| formula | symmetry | system | theory | remark | surface energy γ [J m-2] |
|---|---|---|---|---|---|
| Pt2YBaP2 | No. 164 | (11-20) surface plane, t_film = 4.1 Å | WC | doubtful: it includes the strain energy of another functional's geometry | 1.24 |
| Fe2PtNi | I4/mmm | (100) surface, 5.5 Å film | r2SCAN | - | 2.42 |
| AgPd4 | No. 166 | (10-11) surface plane, t_film = 9.5 Å | EAM (force field) | - | 1.60 |
| Ga4InP5 | No. 160 | (11-20) surface plane, t_film = 3.9 Å | HSE06 | - | 0.60 |
| Ruddlesden–Popper NiK2F4 | - | (001) surface plane, t_film = 6.5 Å | PBEsol | not the ground state | 0.19 |
| Ga2Si2O7 | No. 12 | (110) surface plane, t_film = 9.7 Å | r2SCAN | - | 0.62 |
| C54 TiGe2 | No. 70 | (010) surface plane, t_film = 10.7 Å | SevenNet-0 (machine-learned potential) | - | 0.79 |
| CuAgYLa | No. 216 | (110) surface plane, t_film = 10.2 Å | HSE06 | doubtful: it includes the strain energy of another functional's geometry | 0.89 |
| Fe2BaSe4 | No. 87 | (100) surface plane, t_film = 7.7 Å | r2SCAN | doubtful | -0.36 |
| Cd2Pb4S3Se3 | No. 12 | (010) surface plane, t_film = 6.2 Å | PBEsol | - | 0.57 |
| AlLa2Si | No. 38 | (010) surface plane, t_film = 6.7 Å | PET-OMAD-S (machine-learned potential) | - | 0.92 |
| NiFe3 | No. 166 | (0001) surface plane, t_film = 4.0 Å | PET-OMat-S (machine-learned potential) | - | 2.53 |
| MgZnS2 | P3m1 | (11-20) surface, 5.8 Å film | PET-OMat-S (machine-learned potential) | - | 0.46 |
| AuBiO2 | P21/m | (110) surface, 9.2 Å film | OFR2 | doubtful: it includes the strain energy of another functional's geometry | 0.91 |
| CuAu2Y3Mg3 | No. 189 | (10-10) surface plane, t_film = 6.5 Å | r2SCAN | - | 1.29 |
| NiTaHf2 | No. 123 | (110) surface plane, t_film = 8.8 Å | PET-OMat-S (machine-learned potential) | - | 1.66 |
| RbBrF2 | R-3m | (11-20) surface, 6.8 Å film | PET-MAD-S 1.6 (machine-learned potential) | - | 0.19 |
| WRbCl6 | No. 166 | (11-20) surface plane, t_film = 4.7 Å | r2SCAN | - | 0.06 |
| AlRh5Ti4 | No. 123 | (110) surface plane, t_film = 8.2 Å | LDA | doubtful: it includes the strain energy of another functional's geometry | 2.42 |
| Ru3V2Zr | No. 123 | (110) surface plane, t_film = 4.2 Å | PBEsol | - | 2.48 |
| Al5NbTi2 | No. 139 | (100) surface plane, t_film = 7.8 Å | PBEsol | - | 1.85 |
| HgPb2F6 | No. 71 | (100) surface plane, t_film = 8.2 Å | PET-MAD-S 1.6 (machine-learned potential) | - | 0.32 |
| TeSe | No. 19 | (001) surface plane, t_film = 16.8 Å | LDA | doubtful: it includes the strain energy of another functional's geometry | 0.22 |
| HfIn2SiO7 | No. 8 | (010) surface plane, t_film = 13.2 Å | mBEEF | doubtful: it includes the strain energy of another functional's geometry | 1.07 |